bare (111)-oriented rhodium surface, surface Rh atom (bonded to H and 9 Rh; level with the adsorbate-free surface's top heavy atom; one of 3 alike) beside reacted HCl (split into Cl (on Rh) and H (on Rh)), adsorbed at a surface density of 1.01 × 10¹⁴ per cm² by RPBE ΔSCF on r²SCAN+rVV10 geometries (remark: other products may be lower) -> Rh 3d5/2 binding energy (referenced to the Fermi level, calibrated to one measured line) 306.80 eV, binding energy offset of the rhodium 3d5/2 photoemission peak from the substrate's own peak -0.42 eV
gas-phase WO₂Cl₂ fragmenting into WO₂Cl and atomic chlorine by B2GP-PLYP-D3(BJ)//ωB97X-D3(BJ) (remark: not checked against measurements) -> dissociation energy at 0 K 4.72 eV
CH adsorbed on Co(0001) by optB88-vdW//rev-vdW-DF2 (remark: the same calculation in rev-vdW-DF2 missed its lab check) -> formation energy w.r.t. CH₄(g) + H₂(g) 1.05 eV
the gas-phase ion-pair formation e⁻ + Y(SiH3)Cl2 → Y(SiH3)Cl⁺ + Cl⁻ + e⁻ by CCSD(T)//ωB97X-D3(BJ) (remark: not checked against measurements) -> E_th (thermochemical, 0 K) 8.27 eV
wurtzite AlN with 8.33% B on the cation sublattice, (0001) epitaxial film, -1% biaxial strain, alloy modeled by one Al₄₄B₄N₄₈ SQS by PBEsol (remark: not checked against measurements) -> static relative permittivity ε_r normal to c at constant strain 8.39, static dielectric constant along c at fixed strain 10.01
a-HfO₂ with a surface OH coverage of 6.7 per nm², reaction O-H* + HfCp(NMe2)3 → O-Hf(C5H5)(NMe2)2* + HNMe2 (HfCp(NMe2)3 = (cyclopentadienyl)tris(dimethylamido)hafnium) at a full inhibitor layer of pyrrole (bound by pyrrole + OH* → C4H4N* + H2O; 3.3 per nm²), less one molecule per cell,, surface cell area 1.19 nm², p = 10 Pa by transition-state theory on HSE06-D3(BJ)//r²SCAN+rVV10 (remark: not checked against measurements; an unconfirmed saddle; one patch of a glass that a learned potential made; with estimated vibrations) -> log10(k/s⁻¹) from the adsorbed state at 250 °C -3.4
amorphous In-Ga-Zn-O (In:Ga:Zn = 10:1:1), O atom (bonded to 4 In; 3.59 Å from the defect) at an O vacancy holding one H (charge +1; as H on metal; the missing O was bonded to 4 In; nearest metals In at 2.0 Å, In at 2.3 Å, In at 2.6 Å, In at 2.7 Å and Ga at 3.4 Å) by r2SCAN (remark: not checked against measurements; a learned potential made the glass; without the cell's charged background, about 0.2 eV higher per unit of positive charge; with the core hole its sign may differ) -> initial-state ΔBE(O 1s) vs. the O mean in the defect-free film -0.22 eV, O 1s BE shift (initial state only, same atom, defective minus pristine) 0.02 eV
isolated Mo adatom on Cu(100) whose top layer contains Mg at a fraction of 1/4 by RPBE (remark: not checked against measurements; the adatom is metastable, as it's lower once it enters or rearranges the surface; the added element's arrangement is assumed) -> hopping barrier along the easiest diffusion direction 0.472 eV, E_a (exchange mechanism, adatom with surface atom) 0.726 eV
Al termination of CsCl-type NiAl(100) with atomic Si adsorbed at a coverage of one atom per cell, 131 Å² surface supercell by LAK + Boltzmann transport (remark: the same calculation in r2SCAN missed its lab check on pure metals) -> diffusivity of surface scattering, 1 - p (0 if perfectly specular) 0.232, (ρ_film − ρ_0)·t/2 for a thick film with two identical surfaces 2.62 μΩ cm nm, diffuse scattering cross section per defect 27.6 Å², added resistivity × thickness versus the clean surface, scaled to one defect per nm² 3.12 μΩ cm nm
Si–O bond cleavage in Si(OH)₂F-OSi(OH)₃ (a cluster model of SiO₂) by OH⁻ in aqueous solution, 4 added explicit waters, c(etchant) = 1 mol/L, along the associative path by r²SCAN-D4/SMD//B3LYP-D4 (remark: this method missed its lab check) -> G(reactant complex) − G(separated reactants) at 25 °C -46.6 kJ/mol, activation free energy ΔG‡ from the isolated reactants to TS1 at 25 °C (H transfer with formation of the Si-O bond) -18.6 kJ/mol, ΔG(separated reactants → intermediate adduct) at 25 °C -42.1 kJ/mol, relative free energy of TS2 at 25 °C (Si-O cleavage, separated reactants taken as zero) -9.0 kJ/mol, ΔG(separated reactants → product complex) at 25 °C -36.6 kJ/mol
Li adatom on a free-standing InSe monolayer containing a single top-layer Se vacancy by HSE06+rVV10 on r²SCAN+rVV10 geometries (remark: not checked against measurements) -> permeation barrier through the sheet from the upper side, relative to the adsorption site where the atom lands 1.15 eV, out-of-plane diffusion barrier across the sheet from the bottom side, from the landing site 1.17 eV
the reaction Al(C2H5)2(dmap)* → Al(C2H5)2* + dmap* on Al-terminated θ-CuAl2(001), dmap: 1-dimethylamino-2-propoxide by harmonic transition-state theory on RPBE//rev-vdW-DF2 (remark: the barrier may be too low, as DFT didn't follow the whole path; the barrier may be far too high, as the path may not begin at the reactant's lowest pose; an earlier saddle may be higher) -> log₁₀ of the forward rate constant k_f (s⁻¹) at 200 °C 0.4, log₁₀ of the forward rate constant k_f (s⁻¹) at 300 °C 2.6, log₁₀ of the forward rate constant k_f (s⁻¹) at 400 °C 4.1, log10 of the reverse rate coefficient in s⁻¹ per surface site at 300 °C, for unit coverages of the reacting species 3.2, log10 of the reaction probability per incident gas molecule at 300 °C -15.7
Sc₃As₂ (Pnma), r²SCAN geometry, b < a < c setting by r2SCAN -> mean Fermi velocity v_F 2.17 ×10⁵ m/s
amorphous In-Ga-Zn oxide (In:Ga:Zn = 5:1:6), O atom (neighbours Zn at 1.93 Å (which has 4 O), In at 2.07 Å (5 O), In at 2.12 Å (5 O)), defect-free, quenched sample 4 by r²SCAN ΔSCF (remark: not checked against measurements; a learned potential made the glass) -> O 1s BE shift vs. mean O BE of the defect-free film -0.14 eV
L12 Pt3Ag (Pm-3m) by LAK (remark: not checked against measurements) -> spin-summed Fermi surface area 42.9 Å⁻², mean Fermi velocity v_F 6.15 ×10⁵ m/s, density of states at the Fermi level 0.860 states/(eV atom)
4H-SiC (P6₃mc), Cᵢ, overall spin moment 2 μB when the defect charge is 0, 1 μB when it is -1, metastable arrangement when it is -1 by HSE06 + one-dimensional multiphonon theory (remark: the spin is unsure; such values missed their lab check badly, and real capture can be far faster) -> electron capture cross section by direct multiphonon emission at 300 K for the defect in charge state 0 2.4e-15 cm², electron capture cross section by direct multiphonon emission at 150 K for the defect in charge state 0 3.5e-15 cm², electron capture cross section by direct multiphonon emission at 450 K for the defect in charge state 0 1.9e-15 cm², direct multiphonon rate coefficient for electron capture at T = 300 K into the defect with initial charge q = 0 4.8e-08 cm³/s, activation energy of the electron capture cross-section near 300 K, charge state 0 -0.01 eV
Al(C₆H₅O₃)(H₂O)₄²⁺ (aq), octahedral, singlet, ligand bound by 1 carbonyl O and 1 phenolic O; ligand, in any protonation state: maltolate by ωB97M-V/SMD//B3LYP-D4 with no outer waters -> IAO partial charge of Al 1.52 e, intrinsic atomic orbital charge on the maltolate ligand -0.41 e, average H2O ligand charge (IAO) 0.22 e, IAO partial charge of the most positively charged hydrogen atom 0.459 e
gas-phase HCOCl fragmenting into ClCO and atomic hydrogen by r²SCAN-D4//ωB97X-D3(BJ) (remark: not checked against measurements) -> dissociation energy at 0 K 3.73 eV
GaN(0001), with NH2 on three in four of the top Ga atoms and NH3 on the rest by r²SCAN+rVV10 (remark: the slab has an unscreened polarization field; a thin slab's edges, which may be those of its other face) -> valence band maximum relative to vacuum -5.29 eV, vacuum-aligned conduction band minimum -2.61 eV
diamond cubic Si (Fd-3m), interstitial As, net spin 1 μB at charge 0 and 0 μB at charge -1 by r2SCAN (remark: this method missed its lab check) -> acceptor ionization energy (−/0) 0.52 eV, (−/0) level's depth below the conduction band minimum 0.25 eV
anatase-phase TiO₂, (112) thin film, +2% in-plane biaxial strain, C2/c, ideal anatase setting with a ≤ b, single domain, clamped cell, 0 K by r²SCAN+rVV10 with PBEsol's Born charges and ε∞ (remark: this method missed its lab check) -> avg. static dielectric constant κ 53.2, total (electronic + ionic) out-of-plane dielectric constant 48.5, static ε_r (E ∥ a) 65.0, ε_b(0) 65.0, static k value in the c direction 29.6
D022 Al3Ti(112) / 7.3 Cl atoms per nm² / D022 Al3Ti(112) junction, from bottom to top, no twist between close-packed directions, aligned leads by RPBE (remark: the same calculation in r2SCAN missed its lab check; an idealized interface; a small or negative work is unsure) -> interface-stack work of separation, weakest plane -0.10 J/m2
amorphous Al2O3, reaction Al-O + H2 → Al-H + H-O of one molecule with one Al-O bond, at one 1.79 Å bond picked as typical, with the attacked Al bonded to 5 O, and the leaving O to 3 Al at angles of 121° and 129° to the bond by transition-state theory on r²SCAN+rVV10 (remark: not checked against measurements; a learned potential made the glass; the search is unsure in glasses with a metal; rough, as the saddle's unstable mode wasn't resolved; the attacked bond doesn't fully break; a higher saddle may lie on the way; no tunnelling or back reaction) -> log10 of the reaction rate per bond in s⁻¹ at 400 °C, in equilibrium with the gas at 1 bar -14.9, log10 of the reaction rate per bond in s⁻¹ at 900 °C, in equilibrium with the gas at 1 bar -6.0
polar orthorhombic (Pca21) HfO2 with Zr on 50% of the cation sites, with the dopants filling adjacent cation planes in turn, normal to the polar phase's a axis, stress-free, Hf16Zr16O64 cell, single domain, axis 1 the long one and 3 along the polarization as counted from fluorite by HSE06 (remark: not checked against measurements) -> stiffness tensor element c44 95 GPa, stiffness tensor element c55 88 GPa, stiffness tensor element c66 130 GPa